First-principles data

compound & symmetry & case & theory & remark & result & experiment \\
\hline
ScGeTe & P4/nmm & - & r2SCAN+rVV10 & - & net magnetic moment μ 0.00 μ_B/atom & - \\
Mg5Si3 & I4/mcm & - & DFT-PBEsol & - & density 2.23 g/cc; formation energy with respect to competing phases 67 meV per atom; density of states at the Fermi level 0.39 per eV per atom & - \\
AcSb & Fm-3m, no. 225 & - & hybrid DFT (HSE06) & - & computed direct band gap 0.63 eV & - \\
(1 0 0)-oriented GaAsO4 surface & I41md, no. 109 & - & DFT (r2SCAN) & - & VBM depth below vacuum 8.14 eV & - \\
Be2PF & R-3m, no. 166 & - & TASK & - & computed TASK lowest direct band gap minus fundamental band gap 0.98 eV & - \\
MgCdZnP2 & P3m1, no. 156 & - & hybrid DFT (HSE06) & - & highest Γ-point phonon frequency without LO–TO splitting (HSE06) 315 1/cm; maximum IR mode intensity calculated with HSE06 1714 km/mol per formula unit; volume-normalised total infrared band strength at the HSE06 level 27.92 km/mol per Å³; HSE06 intensity of the strongest IR band as a share of the total IR intensity 61 %; HSE06 frequency of the most intense IR mode 276 1/cm & - \\
ZrNbC2 & P-3m1 & - & isotropic Eliashberg theory in PBEsol & - & superconducting transition temperature from isotropic Eliashberg theory 4.9 K & - \\
Ce2Ta3Nb3S12 & P-62m, no. 189 & - & DFT (r2SCAN) & the magnetic order is undecided & net magnetic moment μ 0.00 μ_B/atom & - \\
Hg2ZnCl4 & Pnma, no. 62 & window: 120 400 & r2SCAN+rVV10 & - & ω_max(Γ) without LO-TO splitting 327 1/cm & - \\
(10-11)-oriented SrZn4Ge surface & P-6m2, no. 187 & - & DFT (r2SCAN) & - & surface energy per unit area 0.71 J m-2 & - \\
(3 3 1)-oriented LuPb3 surface & Pm-3m, no. 221 & - & DFT (r2SCAN) & - & workfunction 3.72 eV & - \\
MgGa2O4 & Pnma, no. 62 & - & DFT (r2SCAN) & - & density 5.72 g/cc; formation energy with respect to competing phases 125 meV per atom; atomization energy per atom 4.95 eV per atom & MgGa2O4 (spinel, Fd-3m): density = 5.298 g/cm³ (X-ray density) \\
(0 1 0)-oriented AlCrP2O2N4 surface & Cm, no. 8 & - & DFT (r2SCAN) & - & surface energy per unit area 2.37 J m-2 & - \\
PbYBiZrO6 & P2/c, no. 13 & - & r2SCAN+rVV10 & - & net magnetic moment μ 0.00 μ_B/atom & - \\
SnGeTe2 & R3m, no. 160 & - & r2SCAN+rVV10 & - & BTE-calculated LTC along the a axis at 300 K using r2SCAN 4.61 W m⁻¹ K⁻¹; κ_lat,b (300 K, BTE, r2SCAN) 4.61 W m⁻¹ K⁻¹; phonon thermal conductivity along the c axis at 300 K from r2SCAN Boltzmann transport calculations 0.62 W m⁻¹ K⁻¹; Λ50 at 300 K (phonon BTE, r2SCAN) 34.1 nm; average lattice thermal conductivity κL at 300 K without isotope scattering (Boltzmann transport equation, r2SCAN) 3.34 W m⁻¹ K⁻¹; τ_4ph⁻¹/τ_tot⁻¹ for heat-carrying modes (r2SCAN-BTE, T = 300 K) 9.0 % & - \\
Ba3Nb6Si4O26 & P31m, no. 157 & - & r2SCANh & - & net magnetic moment μ 0.00 μ_B/atom & - \\